Computed values

compound & space group & system & functional & remark & result \\
\hline
W4Ag & I4/m & - & PBEsol & - & mean density of states in a window of roughly ±0.4 eV centred on EF 0.780 states/eV per atom \\
Fe13Ge3 & Pm-3m & Os substituting for Fe (site 2 of 4), 1 in 26 & SCAN+rVV10 & - & mean density of states in a window of roughly ±0.4 eV centred on EF 0.730 states/eV per atom; spin polarization near EF -36.07 %; M_tot per cell 63 Bohr magnetons; largest on-site spin moment 2.756 Bohr magnetons \\
BaCaCuAl & R3m & - & TM & - & mean density of states in a window of roughly ±0.4 eV centred on EF 0.931 states/eV per atom \\
Ta2CuS4 & P3m1 & - & LDA & - & mean density of states in a window of roughly ±0.4 eV centred on EF 0.404 states/eV per atom \\
Sc8C5 & C2/m & Zr_Sc (site 2 of 3), substitution level 1/16 & r²SCAN & - & mean density of states in a window of roughly ±0.4 eV centred on EF 0.562 states/eV per atom \\
La3Ir2 & R-3 & - & MS0 & - & mean density of states in a window of roughly ±0.4 eV centred on EF 0.759 states/eV per atom \\
Ti6MoCu & I4/mmm & neutral V_Cu, simulation box of 32 atoms & vdW-DF-cx & - & mean density of states in a window of roughly ±0.4 eV centred on EF 1.291 states/eV per atom \\
CaCu6As2 & P4/mmm & neutral B_i, simulation box of 36 atoms & HSE06 & - & mean density of states in a window of roughly ±0.4 eV centred on EF 0.216 states/eV per atom \\
Ti2TaNbAl10Hg2 & P4mm & middle dopant pair & BLYP & - & mean density of states in a window of roughly ±0.4 eV centred on EF 0.556 states/eV per atom \\
Mg12AuIn3 & P4/mmm & neutral V_In (site 2 of 2), simulation box of 32 atoms & HSE06 & - & mean density of states in a window of roughly ±0.4 eV centred on EF 0.368 states/eV per atom \\
Nb3Mo & Fm-3m & neutral Mo vacancy, 32-atom cell & LDA & - & mean density of states in a window of roughly ±0.4 eV centred on EF 1.144 states/eV per atom \\
Pd4Ni2Pt3 & Fmm2 & - & PBEsol & - & mean density of states in a window of roughly ±0.4 eV centred on EF 1.499 states/eV per atom; spin polarization near EF -31.50 %; VRH shear modulus G 76.31 GPa; aggregate Young's modulus Y (VRH) 206.2 GPa; highest zone-center phonon frequency of the computed cell 215.0 cm-1; largest on-site spin moment 0.872 Bohr magnetons \\
Hf3MoC3N & Amm2 & - & WC & - & mean density of states in a window of roughly ±0.4 eV centred on EF 0.328 states/eV per atom \\
In5Sn3 & P4/mmm & Si_In (site 1 of 3), substitution level 1/20 & r²SCAN & - & mean density of states in a window of roughly ±0.4 eV centred on EF 0.461 states/eV per atom \\
La6PtZn5 & C2/m & neutral Zn interstitial, 36-atom cell & HSE06 & - & mean density of states in a window of roughly ±0.4 eV centred on EF 0.646 states/eV per atom \\
Hf2V3Co & R-3m & neutral B interstitial, 24-atom cell & HSE06 & - & mean density of states in a window of roughly ±0.4 eV centred on EF 0.553 states/eV per atom \\
Rh7Pt5 & C2/m & Au_Pt (next to 3 Pt and 9 Rh), 10% Au substitution & r²SCAN & - & mean density of states in a window of roughly ±0.4 eV centred on EF 1.511 states/eV per atom \\
SnGe2Si5 & P3m1 & - & HSEsol & - & mean density of states in a window of roughly ±0.4 eV centred on EF 0.073 states/eV per atom \\
diiron silicide (Fe2Si) & P-62m & Os_Fe (13-fold site), substitution level 1/18 & r²SCAN & - & mean density of states in a window of roughly ±0.4 eV centred on EF 0.462 states/eV per atom; spin polarization near EF -58.33 %; M_tot per cell 37.97 Bohr magnetons; largest on-site spin moment 2.627 Bohr magnetons \\
TaMnB4 & P6/mmm & neutral V_B, simulation box of 48 atoms & r2SCAN+rVV10 & - & mean density of states in a window of roughly ±0.4 eV centred on EF 0.248 states/eV per atom; spin polarization near EF 4.66 %; largest on-site spin moment 3.011 Bohr magnetons \\
diindium selenide (In2Se) & P63/mmc & - & optB88-vdW & doubtful & mean density of states in a window of roughly ±0.4 eV centred on EF 0.248 states/eV per atom \\
Sc2Co3Si & P63/mmc & neutral V_Sc, simulation box of 36 atoms & PBEsol & - & mean density of states in a window of roughly ±0.4 eV centred on EF 1.067 states/eV per atom \\
ZrMoZn4 & F-43m & neutral Zn vacancy, 24-atom cell & LDA & - & mean density of states in a window of roughly ±0.4 eV centred on EF 0.705 states/eV per atom \\
TaNb2AlB8 & P6/mmm & Ti_Ta, substitution level 1/4 & PBEsol & - & mean density of states in a window of roughly ±0.4 eV centred on EF 0.243 states/eV per atom \\